Simulation summary

crystal	space group	system	method	remark	⁶⁹Ga quadrupolar coupling constant CQ [MHz]	integrated spin magnetization in the atom's Voronoi volume [electrons]
monoclinic Ga2O3	-	substitutional vanadium impurity at the gallium site, charge 0, spin 1, on the Ga site with 6 O at a mean 2.00 Å, about Cs symmetry, nucleus: Ga with 6 O at 1.94 to 2.08 Å, 3.11 Å from the atom with the most spin, mean of 2 alike	DD-PBE0 on HSE06 geometries	-	11.0	0.002
wurtzite GaN	P63mc	substitutional rhenium impurity at the gallium site (Re_Ga), charge +3, spin 1/2, about Cs symmetry, nucleus: Ga with 4 N at 1.92 to 2.08 Å, 3.28 Å from the atom with the most spin, mean of 2 alike	r2SCAN on HSE06 geometries	-	39.9	0.012
monoclinic ZrO2	-	gallium–gallium complex (Ga_Zr–Ga_Zr), charge -1, spin 1/2, about C1 symmetry, nucleus: Ga with 4 O at 1.91 to 1.94 Å, part of the defect, 2.61 Å from the atom with the most spin	DD-PBE0 on HSE06 geometries	this charge is never the stable one	32.8	-0.005